Relaxed structures from a DFT study of these cases:
- a 2-atom Ir cluster on TiN(111), with a full layer of NH in the places of the next N
- a single Ir adatom on TiN(111), with a full layer of NH in the places of the next N
- a 3-atom Ir cluster on TiN(111), with a full layer of NH in the places of the next N
- a 4-atom Ir cluster on TiN(111), with a full layer of NH in the places of the next N
- a 5-atom Ir cluster on TiN(111), with a full layer of NH in the places of the next N
- a 6-atom Ir cluster on TiN(111), with a full layer of NH in the places of the next N

They can include metastable forms and reference structures, such as a clean host or a free molecule. Learned potentials proposed many of the starting structures, and made any amorphous part.

A slab (H12Ir2N48O12Ti48), relaxed in r2SCAN+rVV10 with the first 48 atoms held:
122
Lattice="10.3475 0 0 -5.1737 8.9612 0 0 0 28.9" pbc="T T F"
O 1.725 0 2
O 6.898 0 2
O -0.862 1.494 2
O 4.311 1.494 2
O 1.725 2.987 2
O 6.898 2.987 2
O -0.862 4.481 2
O 4.311 4.481 2
O -3.449 5.974 2
O 1.725 5.974 2
O -0.862 7.468 2
O 4.311 7.468 2
Ti 3.449 0 2.95
Ti 8.623 0 2.95
Ti 0.862 1.494 2.95
Ti 6.036 1.494 2.95
Ti -1.725 2.987 2.95
Ti 3.449 2.987 2.95
Ti 0.862 4.481 2.95
Ti 6.036 4.481 2.95
Ti -1.725 5.974 2.95
Ti 3.449 5.974 2.95
Ti -4.312 7.468 2.95
Ti 0.862 7.468 2.95
N 0 0 4.17
N 5.174 0 4.17
N 2.587 1.494 4.17
N 7.761 1.494 4.17
N 0 2.987 4.17
N 5.174 2.987 4.17
N -2.587 4.481 4.17
N 2.587 4.481 4.17
N 0 5.974 4.17
N 5.174 5.974 4.17
N -2.587 7.468 4.17
N 2.587 7.468 4.17
Ti 1.725 0 5.389
Ti 6.898 0 5.389
Ti -0.862 1.494 5.389
Ti 4.311 1.494 5.389
Ti 1.725 2.987 5.389
Ti 6.898 2.987 5.389
Ti -0.862 4.481 5.389
Ti 4.311 4.481 5.389
Ti -3.449 5.974 5.389
Ti 1.725 5.974 5.389
Ti -0.862 7.468 5.389
Ti 4.311 7.468 5.389
N 0.862 1.485 6.604
N 6.034 1.493 6.592
N -1.723 2.988 6.592
N 3.448 2.989 6.607
N 0.876 4.487 6.612
N 6.033 4.487 6.617
N -1.725 5.976 6.607
N 3.46 5.978 6.623
N 0.87 7.464 6.605
N 6.027 7.459 6.622
N -1.736 8.953 6.612
N 3.452 8.957 6.604
Ti 5.18 0 7.788
Ti 2.582 1.501 7.813
Ti 7.756 1.502 7.796
Ti -0.003 2.981 7.788
Ti 5.163 2.963 7.8
Ti -2.561 4.477 7.8
Ti -0.004 5.982 7.814
Ti 2.593 7.466 7.839
Ti 5.172 8.953 7.839
Ti 2.616 4.482 7.859
Ti 5.179 5.966 7.9
Ti -2.603 7.443 7.858
N 6.881 0.015 9.019
N -0.867 1.516 9.019
N 4.283 1.491 9.038
N 1.744 2.994 9.036
N 6.902 2.981 9.017
N -0.846 4.503 9.038
N -0.878 7.455 9.035
N 4.328 4.462 9.051
N 1.762 5.992 9.064
N 6.906 5.951 9.052
N 4.312 7.466 9.118
N -3.484 8.938 9.063
Ti 8.59 0.056 10.232
Ti 0.878 1.538 10.24
Ti 6.021 1.467 10.223
Ti -1.696 2.988 10.223
Ti 6.086 4.391 10.209
Ti 0.876 4.494 10.223
Ti 0.815 7.475 10.242
Ti -1.743 8.956 10.222
Ti 3.46 2.994 10.366
Ti -1.737 5.967 10.364
Ti 3.405 6.089 10.423
Ti 5.957 7.563 10.427
N -0.03 0.143 11.348
N 2.573 1.492 11.339
N 7.75 1.51 11.317
N 0.012 3.001 11.318
N 0.007 5.985 11.339
N 2.478 7.565 11.348
N -0.019 8.958 11.318
N 5.167 2.818 11.504
N -2.437 4.401 11.504
N 2.486 4.46 11.49
N -2.52 7.545 11.49
Ir 4.503 4.644 12.099
Ir 6.662 5.889 12.1
N 4.795 6.631 12.163
H 7.745 1.523 12.332
H 5.432 2.269 12.32
H 0.006 2.967 12.333
H -2.088 3.904 12.322
H 1.927 4.383 12.336
H -2.171 7.99 12.336
H 0.012 8.946 12.333
H -0.077 0.229 12.357
H 2.58 1.476 12.353
H 0.015 5.97 12.353
H 2.426 7.644 12.357
H 4.423 7.275 12.857

A slab (H12Ir2N48O12Ti48), relaxed in r2SCAN+rVV10 with the first 48 atoms held:
122
Lattice="10.3475 0 0 -5.1737 8.9612 0 0 0 28.9" pbc="T T F"
O 1.725 0 2
O 6.898 0 2
O -0.862 1.494 2
O 4.311 1.494 2
O 1.725 2.987 2
O 6.898 2.987 2
O -0.862 4.481 2
O 4.311 4.481 2
O -3.449 5.974 2
O 1.725 5.974 2
O -0.862 7.468 2
O 4.311 7.468 2
Ti 3.449 0 2.95
Ti 8.623 0 2.95
Ti 0.862 1.494 2.95
Ti 6.036 1.494 2.95
Ti -1.725 2.987 2.95
Ti 3.449 2.987 2.95
Ti 0.862 4.481 2.95
Ti 6.036 4.481 2.95
Ti -1.725 5.974 2.95
Ti 3.449 5.974 2.95
Ti -4.312 7.468 2.95
Ti 0.862 7.468 2.95
N 0 0 4.17
N 5.174 0 4.17
N 2.587 1.494 4.17
N 7.761 1.494 4.17
N 0 2.987 4.17
N 5.174 2.987 4.17
N -2.587 4.481 4.17
N 2.587 4.481 4.17
N 0 5.974 4.17
N 5.174 5.974 4.17
N -2.587 7.468 4.17
N 2.587 7.468 4.17
Ti 1.725 0 5.389
Ti 6.898 0 5.389
Ti -0.862 1.494 5.389
Ti 4.311 1.494 5.389
Ti 1.725 2.987 5.389
Ti 6.898 2.987 5.389
Ti -0.862 4.481 5.389
Ti 4.311 4.481 5.389
Ti -3.449 5.974 5.389
Ti 1.725 5.974 5.389
Ti -0.862 7.468 5.389
Ti 4.311 7.468 5.389
N 8.632 0 6.602
N 0.865 1.494 6.606
N 6.026 1.484 6.61
N -1.725 2.993 6.597
N 3.447 2.977 6.607
N 0.864 4.483 6.599
N 6.031 4.479 6.607
N -1.728 5.976 6.619
N 3.458 5.978 6.613
N -4.304 7.471 6.617
N 0.865 7.468 6.609
N -1.728 8.946 6.616
Ti 0.008 0.006 7.844
Ti 2.598 1.463 7.824
Ti 7.768 1.497 7.784
Ti 0.002 2.995 7.803
Ti 5.162 2.987 7.819
Ti 2.584 4.462 7.793
Ti 7.734 4.456 7.811
Ti 0.027 5.974 7.805
Ti 2.593 7.485 7.805
Ti 5.201 5.974 7.85
Ti -2.591 7.463 7.879
Ti -0.018 8.937 7.854
N 9.466 1.511 9.023
N 1.719 3.015 9.024
N 6.866 2.973 9.04
N -0.852 4.484 9.025
N 4.332 4.482 9.039
N 1.749 5.984 9.043
N 1.711 8.935 9.032
N 1.721 0.02 9.092
N 4.272 1.47 9.063
N -3.438 5.959 9.054
N -0.859 7.45 9.064
N 4.35 7.483 9.055
Ti 8.595 0.003 10.249
Ti 6.024 1.484 10.205
Ti 0.833 1.557 10.237
Ti 8.606 2.952 10.223
Ti -1.673 5.911 10.185
Ti 3.478 5.986 10.212
Ti 3.456 3.028 10.261
Ti 3.352 0.07 10.389
Ti 6.062 4.467 10.353
Ti 0.843 4.565 10.376
Ti 0.859 7.431 10.374
Ti -4.329 7.582 10.356
N 10.265 0.081 11.338
N 7.732 1.47 11.319
N 2.555 1.623 11.349
N -0.025 2.986 11.327
N 5.162 2.967 11.339
N 2.637 4.503 11.333
N 2.614 7.475 11.339
N 0.145 5.893 11.425
N 5.186 0.027 11.482
N 7.72 4.279 11.514
N 5.149 5.979 11.475
Ir -3.254 6.113 12.154
Ir -0.998 7.339 12.187
N -2.903 8.114 12.15
H 10.223 0.138 12.349
H 5.498 0.535 12.309
H 7.757 1.459 12.334
H -0.031 3.056 12.339
H 7.984 3.714 12.319
H 2.557 4.563 12.343
H 4.574 5.941 12.314
H 2.506 1.711 12.357
H 5.182 2.968 12.353
H 2.581 7.443 12.352
H -3.295 8.769 12.822
H -1.772 6.098 13.127

A slab (H12Ir3N48O12Ti48), relaxed in r2SCAN+rVV10 with the first 48 atoms held:
123
Lattice="10.3475 0 0 -5.1737 8.9612 0 0 0 28.9" pbc="T T F"
O 1.725 0 2
O 6.898 0 2
O -0.862 1.494 2
O 4.311 1.494 2
O 1.725 2.987 2
O 6.898 2.987 2
O -0.862 4.481 2
O 4.311 4.481 2
O -3.449 5.974 2
O 1.725 5.974 2
O -0.862 7.468 2
O 4.311 7.468 2
Ti 3.449 0 2.95
Ti 8.623 0 2.95
Ti 0.862 1.494 2.95
Ti 6.036 1.494 2.95
Ti -1.725 2.987 2.95
Ti 3.449 2.987 2.95
Ti 0.862 4.481 2.95
Ti 6.036 4.481 2.95
Ti -1.725 5.974 2.95
Ti 3.449 5.974 2.95
Ti -4.312 7.468 2.95
Ti 0.862 7.468 2.95
N 0 0 4.17
N 5.174 0 4.17
N 2.587 1.494 4.17
N 7.761 1.494 4.17
N 0 2.987 4.17
N 5.174 2.987 4.17
N -2.587 4.481 4.17
N 2.587 4.481 4.17
N 0 5.974 4.17
N 5.174 5.974 4.17
N -2.587 7.468 4.17
N 2.587 7.468 4.17
Ti 1.725 0 5.389
Ti 6.898 0 5.389
Ti -0.862 1.494 5.389
Ti 4.311 1.494 5.389
Ti 1.725 2.987 5.389
Ti 6.898 2.987 5.389
Ti -0.862 4.481 5.389
Ti 4.311 4.481 5.389
Ti -3.449 5.974 5.389
Ti 1.725 5.974 5.389
Ti -0.862 7.468 5.389
Ti 4.311 7.468 5.389
N 8.617 0.01 6.613
N 0.862 1.493 6.611
N 6.031 1.493 6.606
N -1.722 2.991 6.606
N 3.451 2.983 6.606
N 0.874 4.48 6.613
N 6.036 4.48 6.613
N -1.722 5.97 6.606
N 3.451 5.978 6.606
N 0.862 7.467 6.611
N 6.031 7.468 6.606
N -1.731 8.951 6.613
Ti 5.176 0.008 7.818
Ti 2.592 1.5 7.819
Ti -0.009 2.988 7.819
Ti 5.159 2.962 7.824
Ti -2.559 4.48 7.825
Ti -0.009 5.972 7.819
Ti 5.159 5.998 7.824
Ti 2.592 7.46 7.818
Ti 5.177 8.952 7.818
Ti 7.744 1.521 7.852
Ti 2.619 4.48 7.852
Ti -2.604 7.438 7.853
N 6.872 0.029 9.042
N -0.875 1.53 9.042
N 1.763 2.979 9.042
N 6.901 2.981 9.02
N 4.305 4.48 9.02
N -3.447 5.979 9.02
N 1.762 5.981 9.042
N -0.875 7.43 9.042
N -3.475 8.931 9.042
N 4.298 1.47 9.079
N -0.836 4.48 9.079
N 4.298 7.49 9.078
Ti 6.036 4.48 10.046
Ti 8.591 0.054 10.231
Ti 0.861 1.493 10.23
Ti 0.925 4.48 10.231
Ti 0.862 7.467 10.23
Ti -1.756 8.906 10.231
Ti 5.976 1.469 10.354
Ti 3.458 2.923 10.354
Ti -1.675 3.026 10.354
Ti -1.675 5.933 10.354
Ti 3.459 6.036 10.354
Ti 5.976 7.49 10.354
N -0.024 0.079 11.331
N 2.529 1.433 11.331
N 0.08 2.966 11.331
N 0.08 5.993 11.331
N 2.529 7.527 11.33
N -0.023 8.881 11.331
N 7.778 1.463 11.512
N 2.552 4.48 11.513
N -2.57 7.497 11.512
N 4.875 2.47 11.976
N -1.991 4.479 11.974
N 4.875 6.489 11.974
Ir 6.787 3.178 12.109
Ir 4.533 4.479 12.11
Ir 6.787 5.781 12.11
H 0.018 0.12 12.344
H 8.071 0.957 12.346
H 2.473 1.452 12.344
H 0.096 2.911 12.344
H 1.967 4.482 12.347
H 0.093 6.051 12.344
H 2.473 7.515 12.344
H -2.278 8.004 12.346
H 0.02 8.842 12.344
H 4.506 1.83 12.672
H -1.252 4.479 12.67
H 4.505 7.129 12.67

A slab (H12Ir4N48O12Ti48), relaxed in r2SCAN+rVV10 with the first 48 atoms held:
124
Lattice="10.3475 0 0 -5.1737 8.9612 0 0 0 28.9" pbc="T T F"
O 1.725 0 2
O 6.898 0 2
O -0.862 1.494 2
O 4.311 1.494 2
O 1.725 2.987 2
O 6.898 2.987 2
O -0.862 4.481 2
O 4.311 4.481 2
O -3.449 5.974 2
O 1.725 5.974 2
O -0.862 7.468 2
O 4.311 7.468 2
Ti 3.449 0 2.95
Ti 8.623 0 2.95
Ti 0.862 1.494 2.95
Ti 6.036 1.494 2.95
Ti -1.725 2.987 2.95
Ti 3.449 2.987 2.95
Ti 0.862 4.481 2.95
Ti 6.036 4.481 2.95
Ti -1.725 5.974 2.95
Ti 3.449 5.974 2.95
Ti -4.312 7.468 2.95
Ti 0.862 7.468 2.95
N 0 0 4.17
N 5.174 0 4.17
N 2.587 1.494 4.17
N 7.761 1.494 4.17
N 0 2.987 4.17
N 5.174 2.987 4.17
N -2.587 4.481 4.17
N 2.587 4.481 4.17
N 0 5.974 4.17
N 5.174 5.974 4.17
N -2.587 7.468 4.17
N 2.587 7.468 4.17
Ti 1.725 0 5.389
Ti 6.898 0 5.389
Ti -0.862 1.494 5.389
Ti 4.311 1.494 5.389
Ti 1.725 2.987 5.389
Ti 6.898 2.987 5.389
Ti -0.862 4.481 5.389
Ti 4.311 4.481 5.389
Ti -3.449 5.974 5.389
Ti 1.725 5.974 5.389
Ti -0.862 7.468 5.389
Ti 4.311 7.468 5.389
N 3.446 0 6.606
N 0.86 1.508 6.616
N 6.029 1.481 6.605
N 3.446 2.989 6.609
N 8.62 2.99 6.614
N 0.86 4.479 6.621
N 6.035 4.481 6.6
N -1.723 5.977 6.616
N 3.454 5.972 6.617
N -4.309 7.478 6.609
N 0.864 7.454 6.614
N 3.449 8.959 6.611
Ti 10.341 0.005 7.825
Ti 2.601 1.489 7.824
Ti 7.755 1.485 7.805
Ti 5.183 2.996 7.8
Ti 2.564 4.475 7.842
Ti 7.734 4.482 7.811
Ti 5.198 5.974 7.832
Ti -2.6 7.495 7.831
Ti 2.583 7.47 7.821
Ti -0.007 8.931 7.844
Ti -0.021 3.003 7.894
Ti 0.024 5.963 7.856
N 4.304 1.462 9.032
N 9.459 1.519 9.035
N 6.862 2.966 9.047
N 4.358 4.483 9.024
N 6.881 5.997 9.023
N -0.854 7.463 9.022
N 4.347 7.498 9.041
N 1.711 0.035 9.075
N 1.71 3.01 9.088
N -0.861 4.467 9.052
N 1.751 5.96 9.101
N 1.72 8.911 9.052
Ti -1.729 5.959 10.067
Ti 5.988 1.435 10.203
Ti 3.483 2.992 10.214
Ti 8.488 3.029 10.243
Ti 3.515 6.001 10.22
Ti 8.61 0.04 10.28
Ti 0.942 1.506 10.255
Ti 6.047 4.445 10.332
Ti -4.286 7.52 10.307
Ti -1.754 8.954 10.323
Ti 0.911 7.415 10.366
Ti 0.95 4.5 10.475
N 2.636 1.567 11.322
N 5.139 2.929 11.321
N 2.774 4.518 11.315
N 2.665 7.476 11.338
N 5.19 0.035 11.511
N 10.253 0.018 11.473
N 7.7 1.356 11.473
N 5.157 5.992 11.504
N 7.446 4.005 11.983
N 0.565 5.948 12.041
N -2.861 7.997 11.967
Ir -0.689 1.954 12.054
Ir -3.207 5.993 12.104
Ir -0.976 7.27 12.098
Ir -0.955 4.542 12.231
H 2.651 1.579 12.335
H 5.072 2.953 12.334
N 0.666 3.325 12.251
H 2.877 4.443 12.32
H 4.57 5.978 12.336
H 5.178 8.444 12.332
H 5.338 0.564 12.368
H 7.203 1.252 12.352
H 2.686 7.549 12.351
H 7.045 3.379 12.673
H -3.212 8.661 12.652
H 1.291 5.988 12.753
H 1.279 3.407 13.063

A slab (H12Ir5N48O12Ti48), relaxed in r2SCAN+rVV10 with the first 48 atoms held:
125
Lattice="10.3475 0 0 -5.1737 8.9612 0 0 0 28.9" pbc="T T F"
O 1.725 0 2
O 6.898 0 2
O -0.862 1.494 2
O 4.311 1.494 2
O 1.725 2.987 2
O 6.898 2.987 2
O -0.862 4.481 2
O 4.311 4.481 2
O -3.449 5.974 2
O 1.725 5.974 2
O -0.862 7.468 2
O 4.311 7.468 2
Ti 3.449 0 2.95
Ti 8.623 0 2.95
Ti 0.862 1.494 2.95
Ti 6.036 1.494 2.95
Ti -1.725 2.987 2.95
Ti 3.449 2.987 2.95
Ti 0.862 4.481 2.95
Ti 6.036 4.481 2.95
Ti -1.725 5.974 2.95
Ti 3.449 5.974 2.95
Ti -4.312 7.468 2.95
Ti 0.862 7.468 2.95
N 0 0 4.17
N 5.174 0 4.17
N 2.587 1.494 4.17
N 7.761 1.494 4.17
N 0 2.987 4.17
N 5.174 2.987 4.17
N -2.587 4.481 4.17
N 2.587 4.481 4.17
N 0 5.974 4.17
N 5.174 5.974 4.17
N -2.587 7.468 4.17
N 2.587 7.468 4.17
Ti 1.725 0 5.389
Ti 6.898 0 5.389
Ti -0.862 1.494 5.389
Ti 4.311 1.494 5.389
Ti 1.725 2.987 5.389
Ti 6.898 2.987 5.389
Ti -0.862 4.481 5.389
Ti 4.311 4.481 5.389
Ti -3.449 5.974 5.389
Ti 1.725 5.974 5.389
Ti -0.862 7.468 5.389
Ti 4.311 7.468 5.389
N 3.454 0.009 6.597
N 8.621 0 6.619
N 0.849 1.506 6.618
N 6.044 1.489 6.616
N 3.444 2.991 6.614
N 8.616 2.986 6.618
N 0.862 4.479 6.617
N 6.035 4.477 6.607
N -1.721 5.973 6.611
N 3.45 5.967 6.615
N 0.878 7.461 6.616
N 6.032 7.47 6.611
Ti -0.01 0.017 7.82
Ti 2.576 1.486 7.809
Ti 7.779 1.487 7.834
Ti 5.178 2.988 7.822
Ti 2.57 4.488 7.834
Ti 7.743 4.463 7.838
Ti 5.162 5.945 7.844
Ti 0.021 5.97 7.823
Ti -2.567 7.502 7.783
Ti 0 8.946 7.812
Ti -0.024 3.011 7.87
Ti 2.615 7.458 7.863
N 1.728 0.039 9.042
N 4.289 1.446 9.018
N -0.874 4.489 9.039
N -3.448 5.986 8.995
N -0.842 7.489 9.027
N 4.316 7.459 9.035
N -0.883 1.536 9.102
N 1.662 2.992 9.069
N 6.877 2.97 9.075
N 4.319 4.453 9.069
N 1.775 5.972 9.098
N 1.763 8.91 9.061
Ti -1.747 6.015 10.079
Ti -4.269 7.476 10.082
Ti 6.029 1.429 10.2
Ti 3.421 2.972 10.178
Ti 8.697 0.016 10.322
Ti 3.455 0.06 10.338
Ti 0.803 1.528 10.322
Ti 0.849 4.559 10.344
Ti 3.517 5.899 10.339
Ti 0.918 7.429 10.31
Ti 8.528 3.003 10.359
Ti 5.984 4.376 10.383
N 7.698 1.447 11.326
N 5.099 2.845 11.288
N 2.592 4.402 11.323
N -2.69 7.539 11.394
N 5.253 0.048 11.518
N 2.663 1.57 11.491
N -0.013 3.08 11.545
N 2.697 7.491 11.525
N 9.986 0.434 12.049
N 7.39 3.954 12.067
Ir -1.101 4.749 12.145
N 4.908 5.386 12.06
N 0.559 5.94 12.066
Ir 6.859 5.913 12.196
Ir -0.908 7.334 12.158
Ir 4.666 7.381 12.173
H 5.478 0.593 12.349
H 7.647 1.396 12.339
H 3.015 2.096 12.284
H 5.081 2.805 12.303
H 2.567 4.352 12.337
Ir 1.572 0.034 12.352
H 0.378 2.655 12.386
H 2.134 7.602 12.364
H 9.561 1.021 12.76
H 7.095 3.308 12.794
H 4.523 4.786 12.785
H 1.277 5.851 12.783
H 1.326 0.925 13.694

A slab (H12Ir5N48O12Ti48), relaxed in r2SCAN+rVV10 with the first 48 atoms held:
125
Lattice="10.3475 0 0 -5.1737 8.9612 0 0 0 28.9" pbc="T T F"
O 1.725 0 2
O 6.898 0 2
O -0.862 1.494 2
O 4.311 1.494 2
O 1.725 2.987 2
O 6.898 2.987 2
O -0.862 4.481 2
O 4.311 4.481 2
O -3.449 5.974 2
O 1.725 5.974 2
O -0.862 7.468 2
O 4.311 7.468 2
Ti 3.449 0 2.95
Ti 8.623 0 2.95
Ti 0.862 1.494 2.95
Ti 6.036 1.494 2.95
Ti -1.725 2.987 2.95
Ti 3.449 2.987 2.95
Ti 0.862 4.481 2.95
Ti 6.036 4.481 2.95
Ti -1.725 5.974 2.95
Ti 3.449 5.974 2.95
Ti -4.312 7.468 2.95
Ti 0.862 7.468 2.95
N 0 0 4.17
N 5.174 0 4.17
N 2.587 1.494 4.17
N 7.761 1.494 4.17
N 0 2.987 4.17
N 5.174 2.987 4.17
N -2.587 4.481 4.17
N 2.587 4.481 4.17
N 0 5.974 4.17
N 5.174 5.974 4.17
N -2.587 7.468 4.17
N 2.587 7.468 4.17
Ti 1.725 0 5.389
Ti 6.898 0 5.389
Ti -0.862 1.494 5.389
Ti 4.311 1.494 5.389
Ti 1.725 2.987 5.389
Ti 6.898 2.987 5.389
Ti -0.862 4.481 5.389
Ti 4.311 4.481 5.389
Ti -3.449 5.974 5.389
Ti 1.725 5.974 5.389
Ti -0.862 7.468 5.389
Ti 4.311 7.468 5.389
N 0.859 1.491 6.616
N 6.032 1.484 6.615
N 3.44 2.972 6.614
N 8.62 2.98 6.603
N 0.859 4.478 6.606
N 6.028 4.474 6.591
N -1.72 5.984 6.609
N 3.444 5.977 6.613
N -4.308 7.474 6.616
N 0.873 7.476 6.615
N -1.723 8.958 6.617
N 3.448 8.959 6.609
Ti 10.324 0.016 7.838
Ti 7.772 1.478 7.833
Ti -0.011 2.986 7.807
Ti 5.178 2.99 7.791
Ti 2.577 4.463 7.79
Ti 7.744 4.475 7.776
Ti 5.185 5.945 7.779
Ti 0.014 5.983 7.811
Ti -2.57 7.482 7.841
Ti -0.025 8.949 7.85
Ti 2.571 1.445 7.864
Ti 2.587 7.495 7.862
N 6.876 3.038 9.014
N -0.828 4.501 9.011
N -3.433 5.961 9.011
N 1.749 5.977 9.024
N 4.303 7.442 9.026
N 6.905 0.032 9.071
N 4.252 1.475 9.074
N 9.453 1.502 9.079
N 1.695 2.954 9.056
N 4.317 4.441 9.06
N -0.835 7.487 9.115
N -3.435 8.955 9.078
Ti 5.992 7.447 10.097
Ti 6.013 1.52 10.162
Ti -1.744 3.035 10.204
Ti -1.633 5.929 10.185
Ti 3.504 5.897 10.204
Ti 0.772 1.512 10.315
Ti 3.413 2.971 10.291
Ti 0.925 4.484 10.31
Ti 0.885 7.544 10.289
Ti 8.566 0.101 10.415
Ti 6.07 4.482 10.363
Ti -1.747 8.884 10.575
N 5.228 0.106 11.331
N 7.665 1.658 11.295
N -0.044 3.06 11.323
N 2.517 4.348 11.347
N 5.28 5.951 11.443
N 5.186 2.954 11.487
N -2.554 4.468 11.493
N 0.063 5.991 11.478
N 2.522 1.52 11.556
N 9.885 0.531 12.05
Ir -3.15 6.393 12.062
H 5.522 2.341 12.224
Ir 2.016 6.161 12.168
Ir 4.277 7.517 12.23
Ir -3.77 8.843 12.225
H 5.322 0.032 12.334
H 7.624 1.708 12.308
H 0.037 3.15 12.332
H -0.578 6.017 12.274
N 2.357 8.108 12.294
H 2.795 2.064 12.381
H 8.016 3.98 12.358
N -1.974 7.944 12.445
Ir 4.217 4.497 12.498
H 9.544 1.175 12.76
H 2.025 8.728 13.033
H -1.457 8.103 13.309
H 3.504 3.57 13.603
H 5.334 4.632 13.652

A slab (H12Ir6N48O12Ti48), relaxed in r2SCAN+rVV10 with the first 48 atoms held:
126
Lattice="10.3475 0 0 -5.1737 8.9612 0 0 0 28.9" pbc="T T F"
O 1.725 0 2
O 6.898 0 2
O -0.862 1.494 2
O 4.311 1.494 2
O 1.725 2.987 2
O 6.898 2.987 2
O -0.862 4.481 2
O 4.311 4.481 2
O -3.449 5.974 2
O 1.725 5.974 2
O -0.862 7.468 2
O 4.311 7.468 2
Ti 3.449 0 2.95
Ti 8.623 0 2.95
Ti 0.862 1.494 2.95
Ti 6.036 1.494 2.95
Ti -1.725 2.987 2.95
Ti 3.449 2.987 2.95
Ti 0.862 4.481 2.95
Ti 6.036 4.481 2.95
Ti -1.725 5.974 2.95
Ti 3.449 5.974 2.95
Ti -4.312 7.468 2.95
Ti 0.862 7.468 2.95
N 0 0 4.17
N 5.174 0 4.17
N 2.587 1.494 4.17
N 7.761 1.494 4.17
N 0 2.987 4.17
N 5.174 2.987 4.17
N -2.587 4.481 4.17
N 2.587 4.481 4.17
N 0 5.974 4.17
N 5.174 5.974 4.17
N -2.587 7.468 4.17
N 2.587 7.468 4.17
Ti 1.725 0 5.389
Ti 6.898 0 5.389
Ti -0.862 1.494 5.389
Ti 4.311 1.494 5.389
Ti 1.725 2.987 5.389
Ti 6.898 2.987 5.389
Ti -0.862 4.481 5.389
Ti 4.311 4.481 5.389
Ti -3.449 5.974 5.389
Ti 1.725 5.974 5.389
Ti -0.862 7.468 5.389
Ti 4.311 7.468 5.389
N 3.445 0.006 6.622
N 0.87 1.493 6.623
N 6.025 1.475 6.616
N 3.446 2.98 6.623
N 8.627 2.977 6.601
N 0.881 4.48 6.617
N 6.025 4.479 6.601
N -1.721 5.98 6.604
N 3.445 5.981 6.623
N -4.321 7.484 6.617
N 0.869 7.466 6.622
N 3.445 8.955 6.623
Ti 7.755 4.472 7.748
Ti 2.587 1.492 7.849
Ti 7.745 1.48 7.814
Ti 0.012 2.99 7.816
Ti 5.17 2.967 7.814
Ti 0.015 5.971 7.816
Ti 5.17 5.986 7.816
Ti -2.598 7.479 7.816
Ti 2.585 7.468 7.849
Ti 10.336 0.018 7.875
Ti 2.609 4.48 7.875
Ti -0.012 8.94 7.872
N -0.868 1.511 9.033
N 6.884 2.962 8.986
N -0.842 4.475 8.995
N 4.329 4.485 9.033
N 6.883 5.989 8.994
N -0.872 7.451 9.033
N 1.674 0.043 9.097
N 4.307 1.433 9.099
N 1.783 3.013 9.092
N 1.786 5.952 9.097
N 4.304 7.531 9.091
N 1.675 8.927 9.099
Ti 8.589 3.029 10.08
Ti 6.089 4.472 10.08
Ti -1.754 5.923 10.068
Ti 8.517 0.083 10.333
Ti 6.003 1.436 10.322
Ti 0.866 1.631 10.324
Ti 3.574 2.937 10.333
Ti 0.966 4.482 10.335
Ti 3.566 6.046 10.324
Ti 0.858 7.342 10.331
Ti -4.362 7.559 10.335
Ti -1.831 8.894 10.331
N 2.587 1.495 11.334
N 2.588 7.469 11.334
N 7.716 4.404 11.442
N -0.095 0.18 11.504
N 2.79 4.489 11.505
N -0.105 8.779 11.53
N 7.475 0.992 12.018
N 4.882 2.489 12.018
N 0.598 3.035 12.076
N 0.579 5.931 12.059
N 4.916 6.516 12.075
Ir -1.091 7.071 12.13
N -2.913 7.948 12.059
Ir -1.052 1.875 12.156
Ir -0.822 4.471 12.184
Ir 4.737 4.507 12.156
Ir 6.87 6.004 12.183
H 2.578 1.485 12.347
H 2.584 7.456 12.347
H 5.344 0.295 12.379
Ir 6.849 2.902 12.388
H 2.245 4.515 12.355
H -4.973 8.682 12.355
H 7.218 0.342 12.755
H 4.448 1.942 12.756
H 1.278 2.94 12.828
H 1.239 6.049 12.827
H 4.494 7.058 12.828
H -3.142 8.578 12.827
H 6.538 2.358 13.888
